Crystal & Space group & Case & Method & E$_f$ [eV] \\
\hline
PdNi$_7$ & Fm$\bar{3}$m, cubic & neutral antisite Ni on the Pd sublattice (NiPd), in the nickel-rich limit, using a cell of 32 atoms & DFT-r2SCAN & 0.1 \\